{"formula": "BaGa₃Mg", "sg": "Cmcm, #63", "xc": "r²SCAN", "states at the Fermi level [per eV per atom]": 0.45}
{"formula": "CaCo₄P₄Y", "sg": "P4/mmm, #123", "xc": "r²SCAN", "states at the Fermi level [per eV per atom]": 0.37}
{"formula": "Ga₅Rh₂Sc₅", "sg": "Immm, #71", "xc": "r²SCAN", "states at the Fermi level [per eV per atom]": 0.72}
{"formula": "MgMn6As4", "sg": "P-6m2", "xc": "r²SCAN", "states at the Fermi level [per eV per atom]": 0.50}
{"formula": "Pd3Ag", "sg": "I4/mmm", "xc": "r²SCAN", "states at the Fermi level [per eV per atom]": 1.04}
{"formula": "GeLaMg₂Sn", "sg": "I4mm, #107", "xc": "r²SCAN", "states at the Fermi level [per eV per atom]": 0.48}
{"formula": "CrRh₅Ti₆", "sg": "Cmmm, #65", "xc": "r²SCAN", "states at the Fermi level [per eV per atom]": 0.88}
{"formula": "CaPt5Ge2", "sg": "Immm", "xc": "r²SCAN", "states at the Fermi level [per eV per atom]": 0.31}
{"formula": "CoGaZn₂", "sg": "Pmmn, #59", "xc": "r²SCAN", "states at the Fermi level [per eV per atom]": 0.42}
{"formula": "LaScTe₂", "sg": "R-3m, #166", "xc": "r2SCAN+rVV10", "states at the Fermi level [per eV per atom]": 0.67}
{"formula": "Al₆PtY₂", "sg": "P-3m1, #164", "xc": "r²SCAN", "states at the Fermi level [per eV per atom]": 0.42}
{"formula": "La₃NSi", "sg": "P4/mbm, #127", "xc": "r2SCAN+rVV10", "states at the Fermi level [per eV per atom]": 0.64}
{"formula": "CuNiPdPt", "sg": "I-4m2, #119", "xc": "r²SCAN", "states at the Fermi level [per eV per atom]": 0.68}
{"formula": "Hf3Ni2Pd2As4", "sg": "Pm", "xc": "r²SCAN", "states at the Fermi level [per eV per atom]": 0.081}
{"formula": "CuZn₇", "sg": "Fm-3m, #225", "xc": "r²SCAN", "states at the Fermi level [per eV per atom]": 0.30}
{"formula": "HfMnRh₆", "sg": "P4/mmm, #123", "xc": "r²SCAN", "states at the Fermi level [per eV per atom]": 0.88}